Simulation summary

Compound & System & Theory & Remark & a-axis high-frequency permittivity ε$_∞$ & b-axis optical permittivity & Optical permittivity ε$_∞$ along c \\
\hline
perovskite-type SrTiO$_3$ in which lanthanum replaces 1 of the strontium atoms and aluminum replaces 1 of the titanium atoms in 4 formula units & lowest arrangement found, (111) film at +2% biaxial strain, space group P1, pseudocubic axes a ≤ b ≤ c & GGA-PBEsol & the same calculation in PBEsol on the r2SCAN+rVV10 structure missed its lab check; for one orientation of the dopants & 5.62 & 5.66 & 5.71 \\
rutile TiO$_2$ codoped with 1 Sc_Ti and 1 Sb_Ti per 8 f.u. & lowest arrangement found, stress-free, space group C2/m, the ideal rutile cell's axes a ≤ b & DFT-LDA & the same calculation in PBEsol on the r2SCAN+rVV10 structure missed its lab check & 6.37 & 6.37 & 7.25 \\
rutile-phase TiO$_2$ doped substitutionally with 1 La in place of Ti and interstitially with 1 H per 16 formula units & lowest arrangement found, stress-free, space group P1, the ideal rutile cell's axes a ≤ b & DFT-LDA & the same calculation in PBEsol on the r2SCAN+rVV10 structure missed its lab check; the rutile cell is partly reconstructed; the rutile cell can't hold a distortion that may lower it & 6.96 & 6.97 & 8.08 \\
rutile (100) TiO$_2$/GeO$_2$ SL & 2 and 1 cation planes in turn, stress-free, space group Pnnm, the ideal rutile cell's axes & DFT-LDA & the same calculation in PBEsol on the r2SCAN+rVV10 structure missed its lab check & 5.91 & 5.94 & 7.48 \\
RP-phase Sr$_4$Ti$_3$O$_{10}$ & (001) film at +0.5% biaxial strain, space group Cmc21, the ideal Ruddlesden-Popper cell's axes a ≤ b & GGA-PBEsol & the same calculation in PBEsol on the r2SCAN+rVV10 structure missed its lab check; its symmetry isn't settled & 5.71 & 5.71 & 5.52 \\
rutile TiO2 with 1 Ba for Ti and 2 F for O in 8 formula units & lowest arrangement found, stress-free, space group Imm2, the ideal rutile cell's axes a ≤ b & DFT-LDA & the same calculation in PBEsol on the r2SCAN+rVV10 structure missed its lab check; the rutile cell is partly reconstructed & 5.39 & 5.39 & 5.64 \\
anatase TiO$_2$ co-doped with 1 Al and 1 Ta on Ti sites per 8 formula units & lowest arrangement found, stress-free, space group P-42m, the ideal anatase cell's axes a ≤ b & DFT-LDA & the same calculation in PBEsol on the r2SCAN+rVV10 structure missed its lab check & 6.19 & 6.19 & 5.69 \\
perovskite-type SrTiO$_3$ in which barium replaces 2 of the strontium atoms in 8 formula units & one quasi-random cell, stress-free, space group Cm, pseudocubic axes a ≤ b ≤ c & GGA-PBEsol & the same calculation in PBEsol on the r2SCAN+rVV10 structure missed its lab check & 6.25 & 6.11 & 6.11 \\
perovskite-type SrTiO$_3$/CaHfO$_3$ superlattice with (001) interfaces & 1 and 1 cation planes in turn, stress-free, space group Pc, pseudocubic axes a ≤ b & PBEsol on r2SCAN+rVV10 geometries & this method missed its lab check & 5.03 & 5.03 & 5.09 \\
perovskite-type SrTiO$_3$/CaHfO$_3$ superlattice with (111) interfaces & 3 and 1 cation planes in turn, stress-free, space group R3, pseudocubic axes a ≤ b ≤ c & PBEsol on r2SCAN+rVV10 geometries & this method missed its lab check & 5.60 & 5.60 & 5.61 \\
TiO$_2$ in its rutile form & (001) film at -2% biaxial strain, space group P42/mnm, the ideal rutile cell's axes a ≤ b & DFT-LDA & the same calculation in PBEsol on the r2SCAN+rVV10 structure missed its lab check & 7.64 & 7.64 & 8.73 \\
TiO$_2$:Al (rutile, 2 Al_Ti + 1 V_O in 8 f.u.) & lowest arrangement found, (101) film at 0% biaxial strain, space group Cm, the ideal rutile cell's axes & PBEsol on r2SCAN+rVV10 geometries & this method missed its lab check & 5.57 & 5.58 & 6.51 \\